Computed values

Within TPSS, a sheet of GaSe is found to have an electron affinity of 3.91 eV.